Simulation summary

Crystal; System; Functional; Remark; Result
porous OSG low-k dielectric (SiCOH) with Si:CH3 = 3:2 (represented by Si27C18O45H54); one He atom; transition-state theory on rev-vdW-DF2 on r²SCAN+rVV10 geometries; "not checked against measurements; the glass is a bond-switching model; may be far too high, as there is hardly a barrier; uncertain by an order of magnitude or more; a real film may be far more permeable; in some cells the top is approximate, as no saddle converged"; "log10 of the permeation coefficient in mol/(m·s·Pa) (low-pressure limit, 25 °C, median of 5 cells) -11.7; log10 of the permeation coefficient in mol/(m·s·Pa) (low-pressure limit, 200 °C, median of 5 cells) -11.7; log10 of the permeation coefficient in mol/(m·s·Pa) (low-pressure limit, 400 °C, median of 5 cells) -11.7"
hydrogenated amorphous carbon with 36 atomic percent hydrogen (simulated as C96H54); one NH3 molecule; transition-state theory on PBE0-D3(BJ) on r²SCAN+rVV10 geometries; "not checked against measurements; the glass is a bond-switching model; for the intact gas, which may also react with the glass; uncertain by an order of magnitude or more; a real film may be far more permeable"; "log10 of the permeation coefficient in mol/(m·s·Pa) (low-pressure limit, 200 °C, median of 5 cells) -32.6; log10 of the permeation coefficient in mol/(m·s·Pa) (low-pressure limit, 400 °C, median of 5 cells) -27.4"